{"compound": "Lu2CuAl3", "space_group": "R-3m", "system": "(10-17) surface", "method": "r²SCAN", "surface energy σ [J m⁻²]": 1.6}
{"compound": "(100) BaIrAs3 surface", "space_group": "I4mm", "method": "r²SCAN", "surface energy σ [J m⁻²]": 0.5}
{"compound": "NaCa3Mn8O16", "space_group": "Pm", "method": "r2SCAN+U", "remark": "the magnetic order is undecided", "site magnetic moment (max.) [Bohr magnetons]": 3.39, "saturation magnetisation μ_0M_s [T]": 1.21, "Fermi-level spin polarization magnitude [%]": 100, "energetic preference for ferromagnetism over the lowest-lying alternative ordering [meV per magnetic atom]": 1}
{"compound": "NaCl-type strontium oxide", "method": "an optimally tuned hybrid with spin-orbit coupling", "calculated electronic band gap [eV]": 5.7, "measured": "band gap = 5.8 eV"}
{"compound": "Bi2GeMoO8", "space_group": "P21/m", "method": "r²SCAN", "bulk elastic modulus [GPa]": 32}
{"compound": "Sr3CdB8S16", "space_group": "P222", "method": "r²SCAN", "atomic volume [Å³/atom]": 19}
{"compound": "SrMn3InAl7Te16", "space_group": "P1", "method": "r²SCAN", "net magnetization [μB/atom]": 0.0}
{"compound": "ZnGa2SnN4", "space_group": "I-4", "method": "r²SCAN", "crystallographic density D_x [g cm⁻³]": 6.37, "decomposition energy ΔE_d (compound minus competing phases) [meV per atom]": 14, "energy of cohesion [eV per atom]": 4.05}
{"compound": "RaSn12Te13", "space_group": "P1", "method": "r2SCAN+rVV10", "crystallographic density D_x [g cm⁻³]": 6.38, "decomposition energy ΔE_d (compound minus competing phases) [meV per atom]": 26, "energy of cohesion [eV per atom]": 3.30}
{"compound": "(103) Ti2Fe4AlSb surface", "space_group": "P4/mmm", "system": "NM calculation", "method": "r²SCAN", "surface energy σ [J m⁻²]": 2.9}
{"compound": "(0001) Pt3B surface", "space_group": "P6322", "method": "RPBE", "H adsorption energy (RPBE) [eV]": -0.38}
{"compound": "Fe5Co4", "space_group": "I4/mmm", "system": "H_i", "method": "r²SCAN", "binding energy (BE) of one additional H atom [eV]": -0.48, "relaxation volume Ω_rel of an interstitial hydrogen atom [Å^3]": 2.7}
{"compound": "Sr7NiSn8O24", "space_group": "Pm", "method": "r2SCANh", "remark": "the magnetic order is undecided", "site magnetic moment (max.) [Bohr magnetons]": 1.62, "saturation magnetisation μ_0M_s [T]": 0.04, "energetic preference for ferromagnetism over the lowest-lying alternative ordering [meV per magnetic atom]": 0.0}
{"compound": "Zn3Ga4Al3Ge3N13", "space_group": "P21", "method": "r²SCAN", "crystallographic density D_x [g cm⁻³]": 5.48, "decomposition energy ΔE_d (compound minus competing phases) [meV per atom]": 9, "energy of cohesion [eV per atom]": 4.59}
{"compound": "(112) Ca5Pt3 surface", "space_group": "I4/mcm", "method": "r²SCAN", "work function φ [eV]": 2.7}
{"compound": "ScSbO3", "space_group": "Pnma", "method": "r²SCAN", "crystallographic density D_x [g cm⁻³]": 5.55, "decomposition energy ΔE_d (compound minus competing phases) [meV per atom]": 154, "energy of cohesion [eV per atom]": 5.50}